Calculated properties

Crystal & System & Theory & Height of the boron atom over the uppermost atoms of the pristine surface [angstrom] & Shortest B–Rh distance [angstrom] & QTAIM charge of B [e] \\
\hline
atomic boron on Rh(110) & 1.6 B atoms/nm², most stable site & rev-vdW-DF2 & 0.35 & 1.99 & 0.31 \\